First-principles data

Formula & Symmetry & Method & Total magnetic moment per atom [μ_B/atom] \\
\hline
Rb₂LiAlAs₂ & #72 & r2SCAN+rVV10 & 0.0 \\
CuAu2Al2 & P-3m1 & DFT-LDA & 0.0 \\
Zr₆VBr₁₁ & #2 & r2SCAN+rVV10 & 0.0 \\
warwickite-type MgInO(BO₃) & - & r²SCAN & 0.0 \\
La₁₁Cr₄ThN₂₀ & #75 & GGA-PBEsol & 0.0 \\
Zr₅AgGa₃ & #193 & r²SCAN & 0.0 \\
Y9Hf2N13 & P4/mmm & r²SCAN & 0.0 \\
Na₂LiGe₃SeS₅ & #2 & HSEsol & 0.0 \\
Bi2Te2S & P63mc & rev-vdW-DF2 & 0.0 \\
Sn3GeO8 & Immm & r²SCAN & 0.0 \\
Y3Sc7O14 & Cm & GGA-PBEsol & 0.0 \\
V₁₃In₂ & #123 & r²SCAN & 0.0 \\